Computed values

NbSnTe4 in #10, Pt_Sn, on 1 of 4 sublattice sites
functional: PBE+D3(BJ)
lattice constant a: 6.153 Å
lattice constant b: 3.770 Å
lattice constant c: 7.352 Å
mean distance from the doped site to its 6 nearest neighbours: 2.716 Å
change in volume per atom: -1.798 %

InTe in #187, freestanding sheet, layer count 2
functional: PBE+D3(BJ)
cleavage energy: 0.32 J/m²

CoNiSi4 in #141, (1 1 0) surface plane, film thickness 7.6 Å
functional: DFT-PBEsol
density of states within about 0.2 eV of the Fermi level: 0.396 states/eV per atom

LiCd in Fd-3m, (311) surface, 7.8 Å film
functional: BLYP
work function: 3.21 eV

Ga2Al3P3As2 in #44
functional: MS2
calculated widest gap near the Fermi level: 1.845 eV
calculated gap between filled and empty levels: 1.845 eV

Ga3TeSeS, sheet
functional: rSCAN
electron affinity: 3.94 eV

Co3PdSi4 in #146, Ga_Co, on 1 of 12 sublattice sites
functional: DFT-PBEsol
density of states within about 0.4 eV of the Fermi level: 0.385 states/eV per atom

ordered Mg0.5Zn0.5Br2 in #10
functional: PBE+D3(BJ)
mean electron mass: 0.35 electron masses

MgZnGa4O8 in #216
functional: GFN1-xTB (tight binding)
transverse speed of sound in a polycrystal: 2.695 km/s
elastic Debye temperature: 400.4 K

Zr2TiSnN4Cl4 in Fmm2, neutral Ti-on-Zr antisite, 36-atom cell, from the pure elements
functional: PBE+D3(BJ)
defect formation energy: 0.77 eV

ordered CdTe0.25Se0.75 in #215, Te_Cd (q = 0), 32-atom cell, chemical potentials of the pure elements
functional: DFT-PBEsol
defect formation energy: 2.51 eV

HfGeO4 in #65, Li_i (q = 0), 24-atom cell, chemical potentials of the pure elements
functional: DFT (LDA)
remark: doubtful: it includes the strain energy of another functional's geometry
defect formation energy: -1.15 eV

B2NP in R3m, (11-20) surface, 4.3 Å film
functional: DFT (LDA)
work function: 5.73 eV

InGa3Te2Se2 in P3m1, neutral Ga interstitial, 32-atom cell, from the pure elements
functional: PBE+D3(BJ)
defect formation energy: 1.22 eV

SnGeS2Se2 in #8, freestanding sheet, layer count 2
functional: PBE+D3(BJ)
mean distance to the nearest neighbour: 2.524 Å
height between the outermost atoms: 9.047 Å
mean spacing of the layers: 5.890 Å

gamma-CuBr, (1 1 0) surface plane, film thickness 4.0 Å
functional: hybrid DFT (HSE06)
ionization potential: 5.73 eV

HfPdSi in Pnma, Sb substituting for Si, 1 in 8
functional: DFT-PBE
lattice constant a: 6.636 Å
lattice constant b: 3.945 Å
lattice constant c: 7.655 Å
mean distance from the doped site to its 9 nearest neighbours: 2.797 Å
change in volume per atom: 2.742 %

Cd2TiSnO6 in #146
functional: AM05
remark: doubtful: it includes the strain energy of another functional's geometry
energy of mixing from CdTiO3 and CdSnO3 in the R-3 structure: 27.31 meV/atom

ordered ZnS0.5Se0.5 in #186, (10-10) surface plane, film thickness 3.4 Å
functional: HSE06@PBE
calculated band gap: 3.34 eV

Cs2Na2PBr in P4mm
functional: AM05
calculated widest gap near the Fermi level: 0.437 eV
calculated gap between filled and empty levels: 0.437 eV

B4N2PAs in P3m1, (11-20) surface, 4.4 Å film
functional: DFT (r2SCAN)
work function: 5.24 eV

ordered Ge1.5Si1.5N4 in #6, Sn_Si (site 2 of 3), on 1 of 6 sublattice sites
functional: PBE+D3(BJ)
remark: doubtful: it includes the strain energy of another functional's geometry
substitution energy: 3.65 eV

TaNbCN in R3m
functional: DFT (LDA)
density of states within about 0.4 eV of the Fermi level: 0.307 states/eV per atom

TeS3 in #229
functional: RPBE
density of states within about 0.2 eV of the Fermi level: 0.611 states/eV per atom